derived from r2SCAN, and from the RPA on the lowest face (on RPBE's orbitals, with r2SCAN's relaxation) predicts that the radium hafnium oxide RaHfO$_{3}$ (Pm-3m, no. 221) has a Griffith toughness by the RPA of 0.83 MPa √m. derived from r2SCAN, and from the RPA on the lowest face (on RPBE's orbitals, with r2SCAN's relaxation) gives double perovskite Sr$_{2}$AlSbO$_{6}$ a Griffith toughness by the RPA of 0.92 MPa √m.